Calculated properties

the gas-phase protolysis BF2CH3 + HF → BF3 + CH4 | transition-state theory with Eckart tunneling on PW6B95-D3(BJ)//ωB97X-D3(BJ) (remark: the same calculation in ωB97M-V missed its lab check on rates) | log10 of the rate constant in cm³ molecule⁻¹ s⁻¹ (100 °C, high-pressure limit) -28.3 | log10 of the rate constant in cm³ molecule⁻¹ s⁻¹ (200 °C, high-pressure limit) -25.3 | log10 of the rate constant in cm³ molecule⁻¹ s⁻¹ (300 °C, high-pressure limit) -23.3 | log10 of the rate constant in cm³ molecule⁻¹ s⁻¹ (400 °C, high-pressure limit) -21.9
beryllium and tin co-doped zinc blende AlN, 12.5 at.% Be and 12.5 at.% Sn on the cation sublattice, 0 GPa, Al36Be6Sn6N48 quasirandom supercell, single configuration | LDA (remark: not checked against measurements) | energy relative to the wurtzite phase 2.6 meV per formula unit
alpha-quartz GeO2 (P3121), B migration by the interstitial mechanism, path: the lowest for long-range travel along one line, charge +3 | PBEsol (remark: depends on the cell's size; not checked against measurements) | migration barrier 0.58 eV
wolfram (Im-3m), ordered alloy with Ru substituting for 1 of 16 W atoms, neutral W15Ru supercell, space group Pm-3m, uniaxial tension along [100], transverse stresses relaxed | PBEsol (remark: not checked against measurements; earlier instabilities weren't tested) | ideal tensile strength (first peak of the true stress) 25.9 GPa | engineering tensile strain at the peak stress 12.5 % | change in the ideal tensile strength from the pure host's -13.3 %
CH3OH* → CH2OH* + H* on acac-precovered Ir(111) (1.9 acac/nm²), 1.61 nm² cell, acac: acetylacetonate | harmonic transition-state theory on RPBE//rev-vdW-DF2 | log10 of the backward rate constant in s⁻¹ (300 °C, per site at unit coverages) 7.8
adsorbate-free rutile-type SnO2(110), ordered monolayer of the phosphonic acid C11H25O3P (R-PO(OH)2 → RPO3H* + H*, R = undecyl, H* on a surface anion), grafting density 3.11 molecules/nm², 2 per simulation cell | rev-vdW-DF2 (remark: not checked against measurements; sensitive to the slab's thickness; a proton has passed between the heads, so the equation gives their average form) | reaction energy per molecule (from the uncoated surface and the gas, negative if favourable) -4.08 eV | reaction energy per area (from the uncoated surface and the gas, negative if favourable) -12.7 eV/nm²
intermediate in the aqueous cleavage of the Si-N bond of Si(NH2)2(OH)-N(SiH3)2 (a cluster model of silicon nitride) by OH⁻ with N(CH3)4⁺, 3 further explicit waters, etchant at 1 mol/L, its parts already together, associative path; at this point: adduct | B3LYP-D4/C-PCM | Si-N distance (bond to the leaving group) 1.795 Å
HCOOH* dissociation into HCO* and OH* on Mo(321) with 9.0 preadsorbed CO per nm², surface cell area 1.11 nm² | harmonic transition-state theory on r2SCAN+rVV10//rev-vdW-DF2 (remark: the same calculation in rev-vdW-DF2 missed its lab check on clean surfaces' barriers; the layer has a lower arrangement that the search missed; the barrier may be too high, as the path starts above the reactants' lowest state; the layer rearranges into a higher form than its reference, and a lower one may exist; the search may have missed a lower arrangement of the layer; any barrier to entering the layer is left out) | log10 of the reaction probability per collision from the gas (300 °C, if the layer doesn't block it) 0.0